First-principles data

formula; space group; functional; remark; maximum zone-center phonon frequency (no LO-TO splitting) [cm⁻¹]
SrCaRu₂Ge₂; P4mm, tetragonal; PBEsol; without LO-TO splitting; 261